Calculated properties

Task: estimate the LDA result for GeSiTi (space group F222, orthorhombic) (remark: doubtful: it includes the strain energy of another functional's geometry).
Answer: heat of formation -0.57 eV atom⁻¹